{"compound": "Si(100)-(2×1) with Cl-saturated dimers (1 Cl on each dimer Si)", "system": "one impact of a neutral 50 eV Xe atom, θ = 0°, impact point 0.1 Å from the uppermost Si atom, impact parameter 0.75 Å to an Cl at +1.9 Å and 0.10 Å to an Si at 0 Å relative to the top, T_s = 0 K", "method": "r2SCAN+rVV10 on r2SCAN geometries", "remark": "not checked against measurements; a longer run might end differently; not converged with the k-mesh; one trajectory, not a mean", "permanent energy change of the relaxed substrate and any sputtered or scattered species at rest, referenced to the unbombarded substrate and free projectile [eV]": 7.88}
{"compound": "(0001) surface of α-quartz SiO2 with 9.7 geminal silanols per nm², after 9.7 OH/nm² have been substituted by Cl", "system": "one impact of a neutral 50 eV Ar atom, θ = 0°, impact point 0.1 Å from the uppermost Si atom, impact parameter 1.31 Å to an Cl at +1.5 Å and 0.10 Å to an Si at 0 Å relative to the top, T_s = 0 K", "method": "PBEsol on r2SCAN geometries", "remark": "not checked against measurements; one trajectory, not a mean", "permanent energy change of the relaxed substrate and any sputtered or scattered species at rest, referenced to the unbombarded substrate and free projectile [eV]": 8.26}